Computed values

[GW (G0W0@r2SCAN)] monoclinic PtNi3Ti3Sb4 (Cm), cell parameters taken from Ti3Ni3PtBi4: theoretical VBM–CBM gap = 0.8 eV
[PBEsol] Rh4Ni3 (Cm), at 2.5 GPa: theoretical VBM–CBM gap = 0.0 eV
[r2SCAN] CoPd4Ni2Ag (P4mm), on the lattice of CoPd4Ni2Cu: theoretical VBM–CBM gap = 0.0 eV
[HSE06] MgScSn6 (P4/mmm): theoretical VBM–CBM gap = 0.0 eV
[r2SCAN] KGaGeO4 (C2): theoretical VBM–CBM gap = 3.3 eV
[HSE06] orthorhombic MoTi4GeSi2 (Imm2), (001)-plane biaxial strain: -2.4%: theoretical VBM–CBM gap = 0.0 eV
[HSE06] cubic HfAu3NaTe4 (P-43m), (001)-plane biaxial strain: +1.2%: theoretical VBM–CBM gap = 1.3 eV
[HSE06] orthorhombic Au2TlKI4 (I222), (010)-plane biaxial strain: -2.4%: theoretical VBM–CBM gap = 3.5 eV